| Formula | Symmetry | Functional | Result |
|---|---|---|---|
| MgHg$_{2}$Cl$_{6}$ | P$\bar{1}$ | r²SCAN+rVV10 | nearest neighbours (Hg–Cl) 2.40 Å; nearest neighbours (Mg–Cl) 2.50 Å |
| Y$_{3}$NiPt$_{2}$Sn$_{3}$ | P$\bar{6}$2m | DFT (r2SCAN) | absorption of a small sphere in water (400 to 700 nm) 13 μm²/μm³; absorption of a small sphere in water (700 to 1350 nm) 3.9 μm²/μm³ |